DFT results

- W [Im-3m], H migration by the interstitial mechanism: RPBE on rescaled r²SCAN geometries (remark: the same calculation in r2SCAN missed its lab check on activation energies) Em (3D diffusion, without ZPE) 0.20 eV, ZPE-corrected 3D migration barrier (ZPE from r2SCAN) 0.16 eV
- AuAl2 [Fm-3m], F migration by the interstitial mechanism: RPBE on rescaled r²SCAN geometries (remark: not checked against measurements; the barrier differs much at the rougher settings that chose the path; in at least one functional the barrier is too small to resolve) Em (3D diffusion, without ZPE) 0.08 eV, ZPE-corrected 3D migration barrier (ZPE from r2SCAN) 0.06 eV
- platinum dialuminide [Fm-3m], C_i diffusion: r²SCAN+rVV10 on rescaled r²SCAN geometries (remark: not checked against measurements; a lower, broken-up form of the interstitial isn't counted) Em (3D diffusion, without ZPE) 1.03 eV, ZPE-corrected 3D migration barrier (ZPE from r2SCAN) 0.99 eV
- tantalum carbide [Fm-3m], Cl_i diffusion, resting state: Cl_C + kicked-out C: r²SCAN+rVV10 on rescaled r²SCAN geometries (remark: not checked against measurements; the small cell strains the interstitial, raising its energy; the small cell strains the saddle, raising its energy; a lower path may have been missed) Em (3D diffusion, without ZPE) 3.62 eV, ZPE-corrected 3D migration barrier (ZPE from r2SCAN) 3.63 eV
- Ni2Si [Pnma], H migration by the interstitial mechanism: RPBE on rescaled r²SCAN geometries (remark: not checked against measurements; reaching this path from the most stable site may cost more) Em (3D diffusion, without ZPE) 0.42 eV, ZPE-corrected 3D migration barrier (ZPE from r2SCAN) 0.46 eV
- cobalt [P63/mmc], O_i diffusion, ferromagnetically ordered: r²SCAN on rescaled RPBE geometries (remark: the same calculation in RPBE missed its lab check on diffusivities; this functional tends to overestimate metals' moments) Em (3D diffusion, without ZPE) 0.93 eV, migration energy Em for three-dimensional diffusion including RPBE ZPE 0.92 eV
- copper dialuminide [I4/mcm], O_i diffusion: r2SCAN (remark: not checked against measurements) Em (3D diffusion, without ZPE) 2.08 eV, 3D migration energy barrier Em with zero-point correction 2.06 eV
- AlOs [Pm-3m], F_i diffusion: r²SCAN+rVV10 on rescaled r²SCAN geometries (remark: not checked against measurements) Em (3D diffusion, without ZPE) 0.43 eV, ZPE-corrected 3D migration barrier (ZPE from r2SCAN) 0.42 eV
- rhodium [Fm-3m], N_i diffusion: r²SCAN+rVV10 on rescaled r²SCAN geometries (remark: the same calculation in r2SCAN missed its lab check on diffusivities) Em (3D diffusion, without ZPE) 1.28 eV, ZPE-corrected 3D migration barrier (ZPE from r2SCAN) 1.28 eV
- iron [Im-3m], C_i diffusion, ferromagnetically ordered: PBEsol on rescaled RPBE geometries (remark: the same calculation in RPBE missed its lab check on diffusivities) Em (3D diffusion, without ZPE) 0.82 eV, migration energy Em for three-dimensional diffusion including RPBE ZPE 0.79 eV
- scandium trialuminide [Pm-3m], O_i diffusion: PBEsol on rescaled r²SCAN geometries (remark: not checked against measurements) Em (3D diffusion, without ZPE) 0.43 eV, ZPE-corrected 3D migration barrier (ZPE from r2SCAN) 0.40 eV
- trinickel aluminide [Pm-3m], Cl_i diffusion: RPBE on rescaled r²SCAN geometries (remark: not checked against measurements; run without spin, though r2SCAN would give the crystal moments; the small cell strains the interstitial, raising its energy; the small cell strains the saddle, raising its energy) Em (3D diffusion, without ZPE) 0.98 eV, ZPE-corrected 3D migration barrier (ZPE from r2SCAN) 0.95 eV
- molybdenum [Im-3m], B_i diffusion: RPBE on rescaled r²SCAN geometries (remark: the same calculation in r2SCAN missed its lab check on diffusivities) Em (3D diffusion, without ZPE) 1.20 eV, ZPE-corrected 3D migration barrier (ZPE from r2SCAN) 1.16 eV
- iridium [Fm-3m], S_i diffusion: RPBE on rescaled r²SCAN geometries (remark: not checked against measurements; the small cell strains the interstitial, raising its energy; the small cell strains the saddle, raising its energy) Em (3D diffusion, without ZPE) 1.83 eV, ZPE-corrected 3D migration barrier (ZPE from r2SCAN) 1.82 eV
- ditantalum nitride [P-31m], F_i diffusion: RPBE on rescaled r²SCAN geometries (remark: not checked against measurements; reaching this path from the most stable site may cost more) Em (3D diffusion, without ZPE) 1.11 eV, ZPE-corrected 3D migration barrier (ZPE from r2SCAN) 1.09 eV
- Mo3Si [Pm-3n], F migration by the interstitial mechanism: r²SCAN+rVV10 on rescaled r²SCAN geometries (remark: not checked against measurements) Em (3D diffusion, without ZPE) 0.38 eV, ZPE-corrected 3D migration barrier (ZPE from r2SCAN) 0.36 eV